Simulation summary

- amorphous mixed oxide of indium, gallium and zinc in the atomic proportions 2:3:1, O atom (bonded to 2 Ga and 1 Zn; 3.19 Å from the defect) at an O vacancy (charge +2; the missing O was bonded to 2 Ga and 1 Zn; nearest metals Ga at 1.7 Å, Ga at 2.3 Å, Zn at 2.5 Å, Ga at 3.4 Å and Zn at 3.7 Å): r2SCAN (remark: not checked against measurements; a learned potential made the glass; includes a lasting rearrangement of the glass; without the cell's charged background, about 0.2 eV higher per unit of positive charge; with the core hole its sign may differ) initial-state O 1s binding-energy shift (relative to its element's mean in the defect-free film) 0.45 eV, initial-state O 1s binding-energy shift (relative to the same atom without the defect) -0.14 eV
- amorphous mixed oxide of indium, gallium and zinc in the atomic proportions 1:4:1, O atom (bonded to 3 Ga; 2.96 Å from the defect) at an O vacancy with one H 2.5 Å away (charge +1; as H on metal; the missing O was bonded to 3 Ga; the metals nearest to the vacant site are Ga at 1.8 Å, Ga at 2.2 Å, Ga at 2.3 Å, Zn at 2.8 Å and Ga at 3.1 Å): r2SCAN (remark: not checked against measurements; a learned potential made the glass; without the cell's charged background, about 0.2 eV higher per unit of positive charge; with the core hole its sign may differ) initial-state O 1s binding-energy shift (relative to its element's mean in the defect-free film) -0.01 eV, initial-state O 1s binding-energy shift (relative to the same atom without the defect) -0.19 eV